{"compound": "silicon-I", "system": "aluminum substitutional paired with a chromium interstitial defect (Al_{Si}–Cr_{i}), charge +1, spin 2, about Cs symmetry, nucleus: Cr with 1 Al at 2.48 Å and 9 Si at 2.53 to 2.83 Å, part of the defect and with the most spin", "method": "PBEsol on HSE06 geometries", "integrated spin magnetization in the atom's Voronoi volume [electrons]": 3.015}
{"compound": "4H-SiC", "space_group": "P63mc", "system": "B on C's site next to B on C's site, 4H polytype, charge -1, spin 1/2, on the quasi-cubic site of C and the quasi-cubic site of C, about Cs symmetry, nucleus: Si with 4 C at 1.88 to 1.89 Å, 4.78 Å from the atom with the most spin, mean of 2 alike", "method": "PBEsol on HSE06 geometries", "integrated spin magnetization in the atom's Voronoi volume [electrons]": 0.009}
{"compound": "alpha-quartz silicon dioxide", "system": "silicon-site carbon paired with silicon-site phosphorus (C_{Si}–P_{Si}), charge 0, spin 1/2, about C1 symmetry, nucleus: Si with 4 O at 1.61 to 1.63 Å, 2.7 Å from the atom with the most spin", "method": "r2SCAN on HSE06 geometries", "remark": "this charge is never the stable one", "integrated spin magnetization in the atom's Voronoi volume [electrons]": 0.005}
{"compound": "beta-silicon nitride", "system": "silicon-site titanium (Ti_{Si}), charge -2, spin 1, about Cs symmetry, nucleus: Si with 4 N at 1.64 to 1.74 Å, 3.17 Å from the atom with the most spin", "method": "HSE06", "integrated spin magnetization in the atom's Voronoi volume [electrons]": 0.009, "site-projected net spin of s character (PAW sphere) [electrons]": 0.002, "p-orbital spin population in the atom's PAW sphere [electrons]": 0.004, "d-projected spin magnetization within the atom's PAW sphere [electrons]": 0.002}
{"compound": "monoclinic HfO2", "space_group": "P21/c", "system": "C on O's site, charge +1, spin 1/2, on the O site with 3 Hf at a mean 2.08 Å, about C1 symmetry, nucleus: Hf with 6 O at 2.07 to 2.25 Å and 1 C at 2.20 Å, 2.2 Å from the atom with the most spin", "method": "HSE06", "integrated spin magnetization in the atom's Voronoi volume [electrons]": 0.017, "d-projected spin magnetization within the atom's PAW sphere [electrons]": 0.010}